{"compound": "Ge vacancy near the SiO2/Si0.5Ge0.5(001) interface (Si0.5Ge0.5 strained to Si)", "system": "6.2 Å from interface 2 on the Si0.5Ge0.5 side, at a site with 2 Ge and 2 Si nearest neighbours", "method": "TASK", "remark": "one site in one model; not converged with the cell's size; the same calculation in HSE06 missed its lab check", "effective correlation energy U (charge 0) [eV]": 0.55, "effective correlation energy U (charge -1) [eV]": 0.25}
{"compound": "bilayer of H-MoSTe (S-Mo-Te from the bottom) midway between AbA BaB and AbA CbC stacking", "system": "stacking listed bottom to top, anions in uppercase", "method": "HSE06-D3(BJ) on r²SCAN+rVV10 geometries", "remark": "not checked against measurements; rough, as the gap is nearly or fully closed; sensitive to the layer spacing, which this method didn't relax", "energy relative to AbA BaB stacking [meV per unit cell]": 41.53}
{"compound": "V_N–2F complex near the interface of Si3N4 on the polar Al0.25Ga0.75N faces", "system": "1.4 Å deep in Al0.25Ga0.75N, measured from interface 1, its cation face (0001) adjoining Si3N4", "method": "HSE", "remark": "one site in one model; this method missed its lab check", "transition level above valence band of Al0.25Ga0.75N (+1/-1) [eV]": 3.13}
{"compound": "an extra He atom in amorphous TiN", "system": "mean over cells, most stable site half filled in equilibrium with ideal He gas", "method": "RPBE on rescaled r²SCAN geometries", "remark": "not checked against measurements; a learned potential made the glass", "log10 of the gas pressure in bar (25 °C)": 23.8, "log10 of the gas pressure in bar (100 °C)": 20.2, "log10 of the gas pressure in bar (400 °C)": 13.7}
{"compound": "monoclinic HfO2", "space_group": "P21/c", "system": "In on Hf's site next to S on O's site, in its lowest form at each charge", "method": "HSE", "remark": "not checked against measurements", "lowest principal value of the elastic dipole (positive if it expands the crystal) (charge -1, Fermi level at the valence band top) [eV]": 2.6, "middle principal value of the elastic dipole (positive if it expands the crystal) (charge -1, Fermi level at the valence band top) [eV]": 19.0, "highest principal value of the elastic dipole (positive if it expands the crystal) (charge -1, Fermi level at the valence band top) [eV]": 23.2}
{"compound": "wurtzite GaN with Sr on 25% of the cation sites and Si on 25% of the cation sites", "system": "stress-free, one quasi-random Ga24Sr12Si12N48 cell, single domain", "method": "GGA-PBEsol", "remark": "not checked against measurements; functionals disagree widely", "piezoelectric constant e33 [C/m²]": 0.59}
{"compound": "pristine aluminum (111) substrate", "system": "Cl atom (bonded to Ta, and to Al of the surface; Cl-Ta 2.50 Å, Cl-surface Al 2.32 Å; one of 2 alike) of intact adsorbed TaCl5, at a coverage of 0.91/nm²", "method": "RPBE ΔSCF on r²SCAN+rVV10 geometries", "remark": "not checked against measurements", "core-level Cl 2p3/2 binding-energy shift (relative to Cl bonded to Ta in gaseous TaCl5, a mean over 5 such atoms, after adding the adsorbate-free surface's work function) [eV]": -2.83}
{"compound": "cubic WN", "space_group": "Pm-3m", "system": "S interstitial (S_{i}), minimum-energy configuration, S_N plus kicked-out N, S coordination 4 W + 8 N, off-lattice host N", "method": "r²SCAN", "Bader charge of S [e]": -1.01, "Bader volume of S [Å³]": 15.4}
{"compound": "Si3H8* → SiH3SiH2* + SiH3* on Nb-precovered, Si-terminated NbSi2(10-12) (16.9 Nb/nm²)", "system": "periodic surface cell of 1.53 square nanometres", "method": "rev-vdW-DF2", "remark": "this method missed its lab check on clean surfaces' barriers; the surface itself rearranges; the layer rearranges into a lower form than its reference; the layer is metastable; only an estimate, as no saddle converged; a reactant or product has no intact minimum; the clean surface's value is doubtful", "energy of the transition state less that on the clean surface, both relative to the gas [eV]": -0.92}
{"compound": "cubic Y2O3", "space_group": "Ia-3", "system": "Ni on Y's site, on the Y site with 6 O neighbours at a mean 2.28 Å, net spin 2 μB at charge -1 and 1 μB at charge -2, in a metastable form at charge -1", "method": "HISS", "mass-weighted displacement ΔQ between the charge states (-1/-2) [amu^½ Å]": 5.96, "largest displacement of an atom between the charge states (-1/-2) [Å]": 0.71}
{"compound": "a-In-Ga-O (cation ratio In:Ga = 3:1)", "system": "O atom (bonded to 2 In and 2 Ga at 1.83 to 2.37 Å), sample 5, generated by quenching, no defect introduced", "method": "r²SCAN", "remark": "such values missed their lab check; a learned potential made the glass; the sign means little, as η is near 1", "quadrupole coupling C_Q of ¹⁷O [MHz]": -2.91, "field-gradient asymmetry η": 0.93}
{"compound": "pristine tungsten (110) substrate", "system": "Cl atom (in AlCl2; bonded to Al, and to W of the surface) of the adsorbed product of the step AlCl3 → AlCl2* + Cl*, at a coverage of 0.88/nm²", "method": "r²SCAN ΔSCF on r²SCAN+rVV10 geometries", "remark": "its lab check passed, but had no case like this; the product may have lower forms", "core-level Cl 2p3/2 binding energy (from the Fermi level, calibrated to one measured line) [eV]": 198.53}